First-principles data

crystal; symmetry; case; functional; remark; result
LiNbO3-type MgTiO3; R3c; Er substituting for Mg, 1 in 8; GGA-PBEsol; -; "total spin moment per cell 2 Bohr magnetons; largest local spin magnetic moment μ_spin 2.505 Bohr magnetons"
beta-BeO; -; point defect Rh(Be), 1 in every 16 substituted; mBJ; -; "total spin moment per cell 3 Bohr magnetons; largest local spin magnetic moment μ_spin 2.278 Bohr magnetons"
orthorhombic Cs3AgF4; Immm; point defect V(Cs)^0 (8-fold site), supercell of 32 atoms; r2SCAN meta-GGA; -; "total spin moment per cell 1 Bohr magnetons; largest local spin magnetic moment μ_spin 0.294 Bohr magnetons"
tetragonal Ra2MgF6; I4/mmm; point defect V(Ra)^0, supercell of 45 atoms; GGA-PBEsol; -; "total spin moment per cell 2 Bohr magnetons; largest local spin magnetic moment μ_spin 0.238 Bohr magnetons"
monoclinic SnGe3Si3; Cm; point defect Mn(Si) (site 5 of 6), 1 in every 18 substituted; r²SCAN+rVV10; doubtful: the moment doesn't fit the electron count, so bands are partly filled on this k-mesh; "total spin moment per cell 3.444 Bohr magnetons; largest local spin magnetic moment μ_spin 3.831 Bohr magnetons"
monoclinic Ba2LuBiO6; C2/m; point defect Ge(Bi), 1 in every 4 substituted; r2SCAN meta-GGA; -; "total spin moment per cell 1 Bohr magnetons; largest local spin magnetic moment μ_spin 0.193 Bohr magnetons"
D022 VPd3; I4/mmm; point defect Ta(V), 1 in every 8 substituted; HSE06 hybrid DFT; doubtful; total spin moment per cell 14.19 Bohr magnetons
monoclinic ScCu2InO4; C2/m; point defect Sr(Sc), 1 in every 4 substituted; r2SCAN meta-GGA; -; "total spin moment per cell 1 Bohr magnetons; largest local spin magnetic moment μ_spin 0.160 Bohr magnetons"
tetragonal NbOBr3; P-42_1m; point defect V(Br)^0 (1-fold site), supercell of 40 atoms; DFT-LDA; -; "total spin moment per cell 1 Bohr magnetons; largest local spin magnetic moment μ_spin 0.373 Bohr magnetons"
rhombohedral BaTl2Cr2O8; R-3m; point defect V(Tl)^0, supercell of 26 atoms; OFR2; doubtful; "total spin moment per cell 0.123 Bohr magnetons; largest local spin magnetic moment μ_spin 0.038 Bohr magnetons"
CaBi2ZrO6; R3; Cd substituting for Bi (site 2 of 2), 1 in 8; DFT-LDA; -; "total spin moment per cell 0.972 Bohr magnetons; largest local spin magnetic moment μ_spin 0.063 Bohr magnetons"
orthorhombic K2UO4; Cmmm; point defect Nb(U), x_Nb = 25%; GGA-PBEsol; -; "total spin moment per cell 1 Bohr magnetons; largest local spin magnetic moment μ_spin 0.159 Bohr magnetons"